Simulation summary

intermetallic AgRh3Pt5 in Fmm2, orthorhombic
functional: DFT (r2SCAN)
bulk modulus K: 247 GPa

intermetallic Fe3Pt in I4/mmm, tetragonal
functional: MACE-MPA-0 (machine-learned potential)
remark: doubtful: it relaxed to a cell whose proportions differ from the given one's by over 8%
bulk modulus K: 178 GPa

intermetallic Y2Pd2Ga in P4/mbm, tetragonal
functional: DFT (PBEsol)
bulk modulus K: 96 GPa

intermetallic ScRhPtIn in I-4m2, tetragonal
functional: MACE-MPA-0 (machine-learned potential)
bulk modulus K: 155 GPa